| compound | symmetry | theory | result |
|---|---|---|---|
| Na2Be5P4 | P-4m2 | DFT-r2SCAN | V/N 14.5 A^3/atom |
| As2Co2O7 | #12 | r²SCAN+U | E_f -1.19 eV per atom |
| Co3F12Mn | #2 | r²SCAN+U | highest magnetic moment on any atom 3.10 μ_B; saturation magnetisation μ_0M_s 0.37 T; FM stabilisation energy against the most favourable competing order -55 meV per magnetic atom |
| NiPd6TlZn2 | #129 | DFT-r2SCAN | ρ 11.60 g/cm^3; E_hull (compound itself excluded from the hull) 31 meV per atom; atomisation energy per atom 3.76 eV per atom; DOS at E_F 0.40 per eV per atom |
| Cl2ILa2 | #12 | r²SCAN+rVV10 | calculated minimum direct band gap 0.43 eV |
| Mn2N3P | #36 | r²SCAN+rVV10 | net magnetic moment μ 0.00 μB per atom |
| Hf6InPb | P4/mmm | DFT-r2SCAN | rigidity modulus 67 GPa; Young's modulus 168 GPa |
| CaYbS2 | P4/mmm | DFT-r2SCAN | E_f -2.45 eV per atom |
| CaPt3B | P-62m | the learned potential PET-MAD, at its own relaxed structure and not DFT's | relaxed volume (MLIP only) 15.17 A^3/atom; ΔE_f (MLIP-only relaxation) -0.703 eV per atom; energy above hull after MLIP-only relaxation 87 meV per atom |
| Cs3NiO2(O2)2 | C2/c | r²SCAN+U | calculated energy band gap 0.92 eV |
| ordered Cs0.5Li0.5Se | #140 | DFT-r2SCAN | ρ 3.74 g/cm^3; E_hull (compound itself excluded from the hull) 92 meV per atom; atomisation energy per atom 2.90 eV per atom |
| Cu2SnTi2 | #127 | DFT-r2SCAN | calculated energy band gap 0.00 eV |
| Br2Cl4Fe3 | #157 | r²SCAN+rVV10 | ρ 4.00 g/cm^3; E_hull (compound itself excluded from the hull) 11 meV per atom; atomisation energy per atom 3.54 eV per atom |
| C2N2S2Sn | #2 | r²SCAN+rVV10 | ρ 2.86 g/cm^3; E_hull (compound itself excluded from the hull) 360 meV per atom; atomisation energy per atom 4.82 eV per atom |
| Pb2SeS | R-3m | a fit to the RPA's screening (on r²SCAN's bands) | inverse screening radius 1.19 Å⁻¹ |
| Cs2SbCl6 | Fm-3m | DFT-PBE | ρ 3.20 g/cm^3; E_hull (compound itself excluded from the hull) -16 meV per atom; atomisation energy per atom 2.84 eV per atom; DOS at E_F 0.65 per eV per atom |
| AgCl5Cs2Pd | #123 | DFT-r2SCAN | compression modulus 24 GPa |
| Tl2AgCrF6 | Fm-3m | DFT-PBE | ρ 6.71 g/cm^3; E_hull (compound itself excluded from the hull) 16 meV per atom; atomisation energy per atom 3.78 eV per atom |
| Ti2VGeB4 | P3m1 | DFT-r2SCAN | net magnetic moment μ 0.00 μB per atom |
| Ba2CeO6Ta | #225 | DFT-r2SCAN | compression modulus 137 GPa |
| B2FeO4 | #2 | r²SCANh | r2SCANh band gap 2.81 eV; r²SCANh direct–fundamental gap difference 0.03 eV |
| F8HgLu2 | #63 | DFT-HSE06 | E_f -3.44 eV per atom |
| Na2InAlS4 | I-4 | r²SCAN+rVV10 | ρ 2.75 g/cm^3; atomisation energy per atom 3.85 eV per atom |
| VAu3 | Pm-3m | DFT-PBE | net magnetic moment μ 0.00 μB per atom |